## Pt_3 cluster adsorbed on a freestanding MoS₂ monolayer with a top-side S vacancy concentration of 1/16, most stable configuration found, no reaction with the surface
r2SCAN+rVV10 results
remark: this method missed its lab check
energy per metal atom referenced to the bulk phase of the metal: 1.47 eV
average binding energy per atom of the supported cluster, free-atom reference (positive = bound): 4.64 eV

## Rh_4 supported on α-cristobalite SiO₂(101) with Si-CH₃ groups at a coverage of 4.9 nm⁻², most stable configuration found, no reaction with the surface
rev-vdW-DF2 results
remark: the same calculation in r2SCAN+rVV10 missed its lab check; rests on an intact structure that is metastable against reacting with the surface
energy per metal atom referenced to the bulk phase of the metal: 2.93 eV
average binding energy per atom of the supported cluster, free-atom reference (positive = bound): 3.18 eV
energy to split into supported clusters of 2 and 2 atoms: 4.12 eV

## Co3 supported on H-capped Si(110), with a single H atom per top-layer Si atom, putative ground state, reactive adsorption included
r2SCAN+rVV10 results
remark: this method missed its lab check; it reacts with the surface, and a lower structure may well be missing; the reference is hcp Co, though this method puts fcc lower
energy per metal atom referenced to the bulk phase of the metal: 1.34 eV

## W4 cluster adsorbed on the clean (1̄11) surface of monoclinic HfO₂, most stable configuration found, no reaction with the surface
rev-vdW-DF2 results
remark: the same calculation in r2SCAN+rVV10 missed its lab check
energy per metal atom referenced to the bulk phase of the metal: 3.07 eV
average binding energy per atom of the supported cluster, free-atom reference (positive = bound): 5.66 eV